Simulation summary

Q: What does PBE0-D3(BJ)//ωB97X-D3(BJ) give for dissociative electron ionisation of isolated Nb(NH2)3 (products: Nb(NH2)2, NH2⁺, 2 e⁻) (remark: not checked against measurements)?
A: The thermochemical threshold Eth(0 K) is 14.90 eV.

Q: What does r2SCAN-D4//ωB97X-D3(BJ) give for the gas-phase dissociative ionization e⁻ + AlMe3(AsH3) → AlMe3 + AsH3⁺ + 2 e⁻ (remark: not checked against measurements)?
A: The thermochemical threshold Eth(0 K) is 10.06 eV.

Task: estimate the r2SCAN-D4//ωB97X-D3(BJ) result for dissociative ionization of gaseous Ni(NH3) by electron impact yielding Ni⁺ + NH3 + 2 e⁻ (remark: not checked against measurements; a ground state's spin is unsure).
Answer: thermochemical threshold Eth(0 K) 8.97 eV

Q: What does r2SCAN-D4//ωB97X-D3(BJ) give for the gas-phase dissociative ionization e⁻ + PMe2(NHMe) → PMe2 + NHMe⁺ (rearranged) + 2 e⁻ (remark: not checked against measurements)?
A: The thermochemical threshold Eth(0 K) is 9.08 eV.

Task: estimate the ωB97M-V//ωB97X-D3(BJ) result for ion-pair dissociation of gaseous PtI into Pt⁺ and I⁻ by electron impact (remark: not checked against measurements).
Answer: thermochemical threshold Eth(0 K) 8.25 eV

Q: What does PBE0-D3(BJ)//ωB97X-D3(BJ) give for the reaction SiCl2BrI(g) + e⁻ → SiCl2Br⁺(g) + I(g) + 2e⁻ (remark: not checked against measurements)?
A: The thermochemical threshold Eth(0 K) is 10.86 eV.

Task: estimate the CCSD(T)//ωB97X-D3(BJ) result for the gas-phase dissociative ionization e⁻ + Nb(OMe) → Nb + OCH3⁺ (rearranged) + 2 e⁻ (remark: not checked against measurements).
Answer: thermochemical threshold Eth(0 K) 11.46 eV

Task: estimate the B2GP-PLYP-D3(BJ)//ωB97X-D3(BJ) result for the gas-phase dissociative ionization e⁻ + AlCl2(OiPr) → AlCl2 + OiPr⁺ (rearranged) + 2 e⁻ (remark: not checked against measurements).
Answer: thermochemical threshold Eth(0 K) 10.53 eV

Task: estimate the PBE0-D3(BJ)//ωB97X-D3(BJ) result for the gas-phase dissociative ionization e⁻ + SiHClBr2 → SiClBr2 + H⁺ + 2 e⁻ (remark: not checked against measurements).
Answer: thermochemical threshold Eth(0 K) 17.21 eV

Task: estimate the PBE0-D3(BJ)//ωB97X-D3(BJ) result for the gas-phase dissociative electron attachment e⁻ + OsMe4 → OsMe3⁻ + CH3 (remark: not checked against measurements).
Answer: thermochemical threshold Eth(0 K) 2.26 eV

Task: estimate the CCSD(T)//ωB97X-D3(BJ) result for the gas-phase ion-pair formation e⁻ + AlH2(NMe2) → AlH(NMe2)⁺ + H⁻ + e⁻ (remark: not checked against measurements).
Answer: thermochemical threshold Eth(0 K) 9.59 eV

Q: What does ωB97M-V//ωB97X-D3(BJ) give for the gas-phase ion-pair formation e⁻ + FeF2(CO)4 → FeF(CO)4⁺ + F⁻ + e⁻ (remark: not checked against measurements; a ground state's spin is unsure)?
A: The thermochemical threshold Eth(0 K) is 7.60 eV.

Task: estimate the ωB97M-V//ωB97X-D3(BJ) result for the gas-phase dissociative electron attachment e⁻ + n-C3F7OCF=CF2 → CF3CFCF2OCFCF2 + F⁻ (parent molecule: perfluoro(propyl vinyl ether)) (remark: not checked against measurements).
Answer: thermochemical threshold Eth(0 K) 1.66 eV

Q: What does B2GP-PLYP-D3(BJ)//ωB97X-D3(BJ) give for the reaction AsFBr2(g) + e⁻ → AsBr2⁺(g) + F(g) + 2e⁻ (remark: not checked against measurements)?
A: The thermochemical threshold Eth(0 K) is 12.72 eV.

Q: What does r2SCAN-D4//ωB97X-D3(BJ) give for gas-phase dissociative attachment (e + SeH(NCO) → NCO⁻ + SeH) (remark: not checked against measurements)?
A: The thermochemical threshold Eth(0 K) is -0.94 eV.

Task: estimate the ωB97M-V//ωB97X-D3(BJ) result for the gas-phase dissociative electron attachment e⁻ + Hf(MeCp) → Hf + MeCp⁻ (remark: not checked against measurements; an atom's spin-orbit lowering may be too small).
Answer: thermochemical threshold Eth(0 K) 2.54 eV

Task: estimate the CCSD(T)//ωB97X-D3(BJ) result for the gas-phase reaction e + GaF3(CO) → GaF2(CO) + F⁺ + 2e (remark: not checked against measurements).
Answer: thermochemical threshold Eth(0 K) 22.88 eV

Q: What does PBE0-D3(BJ)//ωB97X-D3(BJ) give for the gas-phase ion-pair formation e⁻ + Mo(SiMe3)F5 → MoF5⁻ + SiMe3⁺ + e⁻ (remark: not checked against measurements; the neutral has a lower form)?
A: The thermochemical threshold Eth(0 K) is 4.47 eV.

Task: estimate the B2GP-PLYP-D3(BJ)//ωB97X-D3(BJ) result for the gas-phase ion-pair formation e⁻ + Hf(MeCp)(NMe2)3 → Hf(NMe2)3⁺ + MeCp⁻ + e⁻ (remark: not checked against measurements).
Answer: thermochemical threshold Eth(0 K) 7.99 eV

Q: What does PBE0-D3(BJ)//ωB97X-D3(BJ) give for the gas-phase dissociative electron attachment e⁻ + AlMe(SH) → AlMe + SH⁻ (remark: not checked against measurements)?
A: The thermochemical threshold Eth(0 K) is 0.52 eV.

Q: What does r2SCAN-D4//ωB97X-D3(BJ) give for the gas-phase ion-pair formation e⁻ + AlH2(nPr) → AlH(nPr)⁺ + H⁻ + e⁻ (remark: not checked against measurements)?
A: The thermochemical threshold Eth(0 K) is 9.06 eV.

Q: What does CCSD(T)//ωB97X-D3(BJ) give for the reaction MoCl(CO)(g) + e⁻ → Mo(CO)⁺(g) + Cl(g) + 2e⁻ (remark: not checked against measurements)?
A: The thermochemical threshold Eth(0 K) is 11.10 eV.

Task: estimate the CCSD(T)//ωB97X-D3(BJ) result for the gas-phase dissociative ionization e⁻ + GeHEt → GeH⁺ + C2H5 + 2 e⁻ (remark: not checked against measurements).
Answer: thermochemical threshold Eth(0 K) 10.31 eV

Q: What does r2SCAN-D4//ωB97X-D3(BJ) give for the gas-phase reaction e + CrO2Br2 → CrOBr2 + O⁺ + 2e (remark: not checked against measurements; the double hybrid and the other functionals disagree)?
A: The thermochemical threshold Eth(0 K) is 18.42 eV.